Compound  System  Method  Remark  net magnetic moment of the defect with charge +8 [μB]
baddeleyite-type hafnium dioxide  Si-S pair (SiHf–SO)  HSE06  the host may rearrange around S_O–Si_Hf(+8); S_O–Si_Hf(+8) may not be converged; a level of S_O–Si_Hf may be missing  0